Computed values

r2SCAN meta-GGA gives NaTaN2 (space group R-3m, #166) (biaxial ε_∥ = -2.4%, (11-20) plane) a conduction-band effective mass of 0.57 mₑ.
Experiment gives CdTe (zincblende, F-43m) at ambient pressure an electron mass of 0.11 m_e (300 K). r²SCAN+rVV10 predicts that zinc-blende cadmium(II) telluride (space group F-43m, #216) (under 2 GPa pressure) has a conduction-band effective mass of 0.09 mₑ.
revPBE+D3(BJ) gives ZnSiN2 (zinc silicon nitride) (space group R3m, #160) a conduction-band effective mass of 0.24 mₑ.
r2SCAN meta-GGA predicts that ScInSi2O7 (space group C2, #5) has a conduction-band effective mass of 0.54 mₑ.